First-principles data

Compound; Space group; Theory; Softest optical mode frequency at q = 0 (negative if unstable) [1/cm]
Cd3Au2Zn; P4/mmm; DFT (PBEsol); 47.57